Ga vacancy near the Si3N4 interface on both polar faces of Al0.25Ga0.75N, site 0.7 Å inside Al0.25Ga0.75N from interface 1, where the metal face (0001) of Al0.25Ga0.75N meets Si3N4, with 4 N nearest neighbours
functional: HSE06 hybrid DFT
remark: one site in one model; a metastable level; includes a wider rearrangement of the stack; this method missed its lab check
transition level above valence band of Al0.25Ga0.75N (+2/+1): 0.73 eV
transition level below conduction band of Al0.25Ga0.75N (+2/+1): 2.99 eV
transition level above valence band of amorphous Si3N4 (+2/+1): -0.01 eV
transition level below conduction band of amorphous Si3N4 (+2/+1): 4.45 eV
transition level above valence band of Al0.25Ga0.75N (+1/0): 2.72 eV
transition level below conduction band of Al0.25Ga0.75N (+1/0): 1.00 eV

monoclinic HfO2 in P21/c, In on Hf's site next to Zr on Hf's site, charge +1, spin 1, about C1 symmetry, nucleus: O with 3 Hf at 2.10 to 2.15 Å and 1 O at 2.32 Å, 5.05 Å from the atom with the most spin
functional: r2SCAN on HSE06 geometries
quadrupole coupling eQVzz/h of ¹⁷O: -5.00 MHz
net spin on the atom (in its Voronoi cell): 0.325 electrons

bare MgO(100), surface Mg atom (bonded to 5 O, and to Cl of the adsorbate; 0.1 Å above the adsorbate-free surface's top heavy atom; one of 3 alike) beside intact adsorbed SiHCl3, coverage 0.71 per nm²
functional: PBEsol ΔSCF on r2SCAN+rVV10 geometries
remark: its lab check passed, but had no case like this; its calibration, in a metal, may not carry over; a bond of the surface opens
core-level Mg 2p3/2 binding energy (from the vacuum level of the adsorbate-free surface, calibrated to one measured line): 53.74 eV

CoSi2 in Fm-3m, randomly placed Sb atoms on Si sites, 2.9 per 100 lattice sites, or 4% of the Si sites, atoms at rest, averaged over directions
functional: PBEsol + Kubo-Greenwood
remark: the extrapolation to zero broadening is over 20% unsure
residual resistivity: 3.5 μΩ cm
residual resistivity per defect concentration: 1.2 μΩ cm per % of sites

amorphous mixed oxide of indium, gallium and zinc in the atomic proportions 4:1:1, O atom (bonded to 4 In; 2.97 Å from the defect) at an O vacancy (charge +2; the missing O was bonded to 4 In; nearest metals In at 2.2 Å, In at 2.4 Å, In at 2.5 Å, In at 2.7 Å and In at 3.6 Å)
functional: r2SCAN meta-GGA
remark: not checked against measurements; a learned potential made the glass; without the cell's charged background, about 0.2 eV higher per unit of positive charge; with the core hole its sign may differ
initial-state O 1s binding-energy shift (relative to its element's mean in the defect-free film): 0.59 eV
initial-state O 1s binding-energy shift (relative to the same atom without the defect): 0.38 eV

the aqueous half-reaction [Sn(C6H4O2)(OH)3(H2O)]⁻ + 2 H⁺ + 2 e⁻ ⇌ [Sn(C6H4O2)(OH)]⁻ + 3 H2O, ligand, in any protonation state: catecholate
functional: DLPNO-CCSD(T)/CBS//B3LYP-D4 plus ωB97M-V/SMD solvation with no outer waters
remark: the same calculation in ωB97M-V/SMD missed its lab check; the method's mean absolute error on like measurements is 0.29 V
standard reduction potential vs SHE: 0.21 V

zinc selenide in No. 216, V_Zn defect at the 30° Shockley partial with Se core, b = (1/6)⟨112⟩, line along ⟨110⟩, gliding on (111), most stable core structure found, 16.0 Å of dislocation line per defect
functional: HSE06 on r2SCAN geometries
remark: the same calculation in r2SCAN missed its lab check in Si; the core shifts or is rebuilt, so it depends on the defects' spacing
binding energy to the dislocation (positive if they attract, Fermi level at mid-gap, charge 0 at the core and -2 in the bulk): 0.84 eV
binding energy to the dislocation (positive if they attract, charge 0): 2.37 eV
binding energy to the dislocation (positive if they attract, charge -2): -0.43 eV

first transition state in the aqueous cleavage of the Si-Si bond of SiHF2-SiH3 (a cluster model of silicon) by water (helped by H3PO4), 3 further explicit waters, etchant at 1 mol/L, associative path; at this point: Si-O forms and H transfer
functional: ωB97M-V/SMD//B3LYP-D4
Si-Si Wiberg bond order (bond to the leaving group): 0.93
intrinsic atomic orbital charge on the central Si: 1.30 e
intrinsic atomic orbital charge on the leaving Si: 0.32 e
Si-O Wiberg bond order (forming bond): 0.38

hydroxylated α-Al2O3(0001) termination with 15.3 μ-OH/nm², C atom (in a molecule with no bond to the surface; bonded to H and 2 C) of intact adsorbed 2,2,6,6-tetramethyl-3,5-heptanedione (enol), surface coverage 0.73 nm⁻²
functional: r2SCAN+rVV10
bond length C-H: 1.08 Å
shortest bond length C-C: 1.37 Å
longest bond length C-C: 1.43 Å
height above the adsorbate-free surface's top heavy atom: 3.8 Å

thermal ALD of IrSi on Si-terminated IrSi(011) (b < a < c) using Ir(Me-amd)(CO)2 followed by SiH2Cl2, doses: 10 Pa for 2 s then 100 Pa for 10 s, with 5 s purges, Me-amd: N,N'-dimethylacetamidinate
functional: a mean-field microkinetic model on optB88-vdW//rev-vdW-DF2 (worse than guessing on published processes)
remark: this model missed its lab check; growth from the precursor alone may be false; the precursor already loosens a ligand as it lands; the model has no sink for the precursor's carbon, so any that stays limits growth; self-limited growth, off the film's composition, with solid C favoured; not yet steady; growth that counts as self-limited may still rise with the dose
net Ir growth per cycle (200 °C): 0.63 atoms/nm²

wurtzite GaN in P63mc, Li on Ga's site next to Mn on Ga's site, charge -2, Cs symmetry, local vibrational mode: the 4th highest of 8, mostly of atoms other than the defect's Li, in a phonon gap
functional: r2SCAN meta-GGA
remark: its lab check passed, but had no case like this
isotope shift of the harmonic wavenumber (⁶Li in place of ⁷Li at the defect's Li): 3.4 cm-1
isotope shift of the harmonic wavenumber (¹⁵N in place of ¹⁴N at an N 2.03 Å from the defect's Li): -6.9 cm-1

aqueous-phase oxidation of AlCl2(H2O)-SbH2 (a model cluster for AlSb) with H2O2 at the Al-Sb bond, with 3 extra water molecules treated explicitly, 1 mol L⁻¹ etchant, oxidation via a multistep mechanism
functional: ωB97M-V/SMD//B3LYP-D4
remark: this method missed its lab check; includes the metal's uptake of water; the metal may hold too few waters
electronic energy of the reactant complex relative to the separated reactants: -57.9 kJ/mol
electronic energy of the first transition state relative to the separated reactants (Al-O forms): -44.7 kJ/mol
electronic energy of the intermediate relative to the separated reactants (with the bond whole and a new group other than water on the metal): -52.5 kJ/mol
electronic energy of the second transition state relative to the separated reactants (Sb-O forms, Al-Sb breaks, O-O breaks and H transfer): -13.1 kJ/mol
electronic energy of the product complex relative to the separated reactants: -493.9 kJ/mol

SiIOC(CH3)(CHC(CH3)(O)) adsorbed on Sc/Si-terminated ScSi(010) (axes c < a < b)
functional: r2SCAN+rVV10//rev-vdW-DF2
remark: the same calculation in rev-vdW-DF2 missed its lab check; some starts fell apart, so it may be short-lived
formation energy (against CH4(g), H2O(g), SiH4(g), HI(g) and H2(g)): 1.21 eV

hydroxylated wurtzite ZnO(10-10) slab with surface densities of 3.0 terminal OH, 3.0 bridging OH and 3.0 H2O per nm², Zn atom (in C2H5Zn; bonded to C, and to 2 O of the surface) of the adsorbed product of the step O-H* + ZnEt2 → O-ZnEt* + C2H6, surface coverage 0.75 nm⁻²
functional: r2SCAN ΔSCF on r2SCAN+rVV10 geometries
remark: not checked against measurements; the product may have lower forms
core-level Zn 2p3/2 binding-energy shift (relative to Zn bonded to 2 C in gaseous ZnEt2): -1.73 eV
initial-state part of the Zn 2p3/2 shift (relative to Zn bonded to 2 C in gaseous ZnEt2): -0.67 eV
final-state (screening) part of the Zn 2p3/2 shift (relative to Zn bonded to 2 C in gaseous ZnEt2): -1.06 eV

zircon-type hafnium silicate, defect pair of a Ti atom occupying a Hf lattice site and a La atom occupying a Hf lattice site (Ti(Hf)–La(Hf)), charge +1, spin 1, about C1 symmetry, nucleus: O with 1 Si at 1.66 Å and 2 Hf at 2.20 to 2.29 Å, 8.21 Å from the atom with the most spin
functional: r2SCAN on HSE06 geometries
net spin on the atom (in its Voronoi cell): 0.340 electrons

Fe3(CO)9S2 in the solid state, molecular crystal in the P-1 structure, primitive cell of 2 formula units
functional: r2SCAN+rVV10//rev-vdW-DF2
remark: the same calculation in rev-vdW-DF2 missed its lab check on differences between like compounds
static sublimation energy (no vibrations): 125.3 kJ/mol
sublimation enthalpy at 298 K: 120.6 kJ/mol